Computed values

tetragonal Zr8CoNi2 [#139] / r²SCAN / states at the Fermi level 0.86 per eV per atom
NiCu [Pmmn] / r²SCAN / states at the Fermi level 1.09 per eV per atom
tetragonal Mg2Co5NiB2 [#127] / r²SCAN / states at the Fermi level 0.55 per eV per atom
hexagonal PaCoAl [#189] / r²SCAN / states at the Fermi level 0.57 per eV per atom
SrZrRuO6 [P-31c] / r²SCAN / states at the Fermi level 0.58 per eV per atom
orthorhombic Mg6Zn2In [#71] / r²SCAN / states at the Fermi level 0.34 per eV per atom
monoclinic Ti2Pt4Zn3 [#12] / r²SCAN / states at the Fermi level 0.39 per eV per atom
tetragonal Pt5Zn4In [#123] / r²SCAN / states at the Fermi level 0.21 per eV per atom
tetragonal CoIr2Al3 [#123] / r²SCAN / states at the Fermi level 0.16 per eV per atom
orthorhombic ZrTi2Rh2In3 [#38] / r²SCAN / states at the Fermi level 0.37 per eV per atom
monoclinic Ca8Rh2Sn [#12] / r²SCAN / states at the Fermi level 0.59 per eV per atom
Sc11Si10 [I4/mmm] / r²SCAN / states at the Fermi level 0.60 per eV per atom
tetragonal CsTlPbBi2 [#119] / r2SCAN+rVV10 / states at the Fermi level 0.29 per eV per atom
monoclinic Eu2F5 [#15] / r²SCAN / states at the Fermi level 1.51 per eV per atom
monoclinic SrPd2Sn2 [#12] / r²SCAN / states at the Fermi level 0.37 per eV per atom
Ag3Sn [Pmm2] / r²SCAN / states at the Fermi level 0.30 per eV per atom